Simulation summary

At the HSE06 hybrid DFT level, the (11-20) InGa<sub>2</sub>B<sub>2</sub>P<sub>5</sub> surface (R3m, no. 160) (5.4 Å thin film) (remark: doubtful: the cells may differ in a second way, such as a distortion that only some of them made, so their differences needn't come from the stated change) shows a computed E<sub>g</sub> (direct) of 0.666 eV. At the PBEsol+DMFT level, hafnium incorporated on the zirconium sublattice (next to 12 Co and 4 Zr) in Zr<sub>3</sub>Co<sub>8</sub>In (P3m1, no. 156) (16.7% Hf substitution) shows a largest persistent d-electron local moment in the paramagnet of 0.347 μ_B and a largest instantaneous d-shell magnetic moment of 1.489 μ_B. According to r2SCAN meta-GGA, a neutral hafnium vacancy defect (5-fold site) in Hf<sub>2</sub>BN (Cmcm, no. 63) (32 atoms per supercell) has a density of states within about 0.4 eV of the Fermi energy of 0.243 states/eV per atom. According to PET-OMat-S (machine-learned potential), the (100) surface of Fe2Pd8Sb (C2/m) (20.0 Å film) has a surface formation energy of 1.66 J/m2. At the TASK level, Zr<sub>3</sub>Pd<sub>3</sub>Zn<sub>2</sub>Al (Amm2, no. 38) shows a density of states within about 0.4 eV of the Fermi energy of 0.542 states/eV per atom. According to OFR2, the (100) surface of TiCu4 (I4/m) (11.6 Å film) (remark: doubtful: it includes the strain energy of another functional's geometry) has a surface formation energy of 2.24 J/m2. According to r2SCAN meta-GGA, the (110) Hf<sub>3</sub>Ni<sub>2</sub>Si<sub>4</sub> surface (C2/m, no. 12) (10.7 Å thin film) has an E<sub>vac</sub> − E<sub>F</sub> of 3.75 eV. At the TM level, a neutral germanium vacancy defect (next to 6 Zr) in HfZrCGe (P-6m2, no. 187) (32 atoms per supercell) shows a density of states within about 0.4 eV of the Fermi energy of 0.417 states/eV per atom. At the BEEF-vdW level, Nb<sub>6</sub>PtAl (Pm-3, no. 200) shows a volume per atom of 17.5 Å³/atom. According to r2SCAN meta-GGA, mercury incorporated on the aluminum sublattice (next to 6 Al and 6 Co) in Co<sub>2</sub>Al<sub>5</sub> (P6<sub>3</sub>/mmc, no. 194) (on 1 of 20 sublattice sites) has a unit-cell edge length a of 7.681 Å, a cell parameter along the c axis of 7.566 Å, a mean dopant–neighbour distance over the 12 closest atoms of 2.650 Å and a change in average atomic volume of 2.440 %. At the r2SCAN meta-GGA level, a neutral zinc vacancy defect in ZrCu<sub>4</sub>Zn (F-43m, no. 216) (24-atom host supercell, chemical potentials taken from the elemental phases) shows a formation enthalpy of 1.95 eV. At the BLYP level, the (100) Ga<sub>2</sub>BAs<sub>2</sub>Sb surface (Imm2, no. 44) (9.7 Å thin film) shows a computed E<sub>gap</sub> of 0.83 eV. At the r2SCAN+D4 level, tellurium incorporated on the sulfur sublattice (next to 1 Sb) in a sheet of SbS<sub>2</sub> (on 1 of 20 sublattice sites) shows a ΔE<sub>sub</sub> of 0.69 eV. At the HSE06 hybrid DFT level, Ge substituting for Ti in 1T-TiTe2 (P-3m1) (11.1% Ge) shows a density of states within about 0.4 eV of the Fermi energy of 0.268 states/eV per atom. According to r2SCAN meta-GGA, RuAgO<sub>3</sub> (Pmmm, no. 47) has a density of states within about 0.4 eV of the Fermi energy of 0.537 states/eV per atom. At the SOGGA level, La<sub>4</sub>Pd<sub>4</sub>Zn<sub>3</sub>Sn (Pm, no. 6) (remark: doubtful: it includes the strain energy of another functional's geometry) shows a ΔH<sub>mix</sub> relative to LaPdZn (Pnma) and LaPdSn (Pnma) of 3.926 meV atom⁻¹. At the PBEsol+SOC level, bromine incorporated on the sulfur sublattice in Cs<sub>2</sub>TaSI<sub>5</sub> (I4mm, no. 107) (on 1 of 4 sublattice sites) (remark: doubtful: the moment doesn't fit the electron count, so bands are partly filled on this k-mesh) shows a total magnetic moment per cell of 0.508 μ_B, a largest local magnetic moment (spin contribution) of 0.362 μ_B and a maximum absolute local orbital moment of 0.119 μ_B. At the HSE06 hybrid DFT level, a (110)-oriented film of Sr<sub>3</sub>CaZn<sub>2</sub> (ca. 8 Å thick, outermost calcium exchanged for yttrium) shows an E<sub>vac</sub> − E<sub>F</sub> of 2.77 eV. At the DFT-LDA level, the (100) Pb<sub>2</sub>SeTe surface (I4<sub>1</sub>/amd, no. 141) (12.6 Å thin film) (remark: doubtful: it includes the strain energy of another functional's geometry) shows a surface formation energy of 0.28 J/m2. At the HSE06+D3(BJ) level, niobium incorporated on the hafnium sublattice (site 1 of 2) in Hf<sub>4</sub>TaSe<sub>10</sub> (P-1, no. 2) (on 1 of 8 sublattice sites) shows a density of states within about 0.4 eV of the Fermi energy of 0.271 states/eV per atom. At the r2SCAN meta-GGA level, Zn<sub>2</sub>Pt<sub>16</sub>Si<sub>9</sub> (Cm, no. 8) (pair in the middle configuration) shows a density of states within about 0.4 eV of the Fermi energy of 0.240 states/eV per atom. At the HSE06 hybrid DFT level, Cs<sub>2</sub>CuNbS<sub>4</sub> (Fddd, no. 70) shows a crystal density of 3.580 g/cm^3, a mean nearest-neighbor separation of 2.622 Å, a unit-cell edge length a of 5.631 Å, a lattice constant b of 14.37 Å, a cell parameter along the c axis of 25.24 Å and an average distance between Cu and its 4 nearest neighbours of 2.351 Å. According to DFT (PBEsol), the (110) surface of NbRh8 (I4/mmm) (11.4 Å film) has a surface formation energy of 2.66 J/m2. According to DFT (PBEsol), the (110) surface of Cr8Ru (I4/mmm) (18.1 Å film) has an E<sub>vac</sub> − E<sub>F</sub> of 5.03 eV.